First-principles data

Within r2SCAN+SOC, an In dopant on a Si site (next to 3 C and 1 Ge) in SnSi3C2Ge2 (P3m1) (1 in 12) is found to have a density of states within about 0.4 eV of the Fermi level of 0.075 states/eV per atom. ScGe2TaO8 (I-4m2) was studied in HSE06, where its lattice constant a equals 6.569 Å and its lattice constant c equals 6.194 Å. the (001) FePd3Au surface (C2/c) (6.7 Å film) was studied in r²SCAN, where its density of states within about 0.2 eV of the Fermi level equals 0.613 states/eV per atom, its spin polarisation near the Fermi level equals -52.27 % and its largest spin moment on one atom equals 3.609 μB. Within optB88-vdW, a neutral Ca-on-Ga antisite (8-fold site) in CaIrGa3 (I4mm) (25-atom cell) is found to have a density of states within about 0.4 eV of the Fermi level of 0.465 states/eV per atom. In substituting for Zn (site 3 of 4) in Zn8S7Se (P-4m2) (12.5% In) was studied in r²SCAN, where its lattice constant a equals 3.875 Å, its lattice constant c equals 22.49 Å, its mean distance from the doped site to its 4 nearest neighbours equals 2.662 Å and its change in volume per atom equals 5.812 %. Within PBEsol, the (100) surface of SrIr2Si2 (I4/mmm) (4.1 Å film) is found to have a density of states within about 0.2 eV of the Fermi level of 0.646 states/eV per atom. Within vdW-DF3-opt2, a neutral Te monovacancy in a sheet of InSiTe3 (30-atom cell) is found to have a calculated widest gap near the Fermi level of 0.831 eV and a calculated gap between filled and empty levels of 0.831 eV. BaCu4Se3 (Cmcm) was studied in r²SCAN, where its lattice constant a equals 4.096 Å, its lattice constant b equals 15.13 Å and its lattice constant c equals 10.33 Å. Within HSE06, a neutral Pb vacancy (site 3 of 3) in Pb3TeO4I2 (C2) (30-atom cell, from the pure elements) (remark: doubtful: it includes the strain energy of another functional's geometry) is found to have a formation energy of 4.6 eV. Measurements on NiFe (P4/mmm) find a = 2.533, c = 3.582 Å (tetrataenite, tetraauricupride type, primitive tetragonal cell, Z=1). Measurements on NiFe (tetrataenite, P4/mmm) find a density of 8.28 g/cm³. Within PBEsol, L10 NiFe (P4/mmm) is found to have a lattice constant a of 2.476 Å, a lattice constant c of 3.542 Å, a density of 8.757 g/cm³, a mean distance to the nearest neighbour of 2.476 Å and a shortest distance between two atoms of 2.476 Å. The (010) surface of Mg2Cu (Fddd) (4.5 Å film) was studied in PBEsol, where its density of states within about 0.2 eV of the Fermi level equals 0.496 states/eV per atom. Within r²SCAN, Ba2Sc2Cu2Te3Se3 (Cm) is found to have a volume of 27 Å³ per atom.